Simulation summary

We ran r2SCAN on Ga_Al at a perfect a-type screw dislocation in the basal plane in hexagonal aluminium nitride (P63mc, No. 186) (Burgers vector 1/3⟨11-20⟩, line along ⟨11-20⟩, core structure: shuffle set, in the middle of a six-membered ring, one defect per 12.4 Å of line) and found that its distance from Ga to its nearest atom (in the bulk, charge 0) is 1.94 Å, its Löwdin charge of Ga (in the bulk, charge 0) is 0.85 e and its relaxation volume (in the bulk, charge 0) is 1.9 Å³. We ran r2SCAN on an extra Ga atom in amorphous Zn2SiO4 (charge +1, mean over cells' lowest sites) (remark: this method missed its lab check; a learned potential made the glass) and found that its distance from Ga to its nearest atom is 1.84 Å.